When Mo_5 on clean monoclinic ZrO$_2$($\bar{1}$11) (most stable 3D or vertical isomer) is calculated with r2SCAN+rVV10, the shortest Mo-Mo bond length in the cluster is 2.25 Å, the nearest-neighbour distance to surface O is 2.09 Å, the Bader charge transfer from the cluster to the support (positive when the cluster loses electrons) is 0.98 e, the Σm_Hirshfeld over the cluster atoms (spin only) is 0.1 μB and the adhesion energy relative to the free cluster frozen in its supported geometry (positive = bound) is 7.95 eV.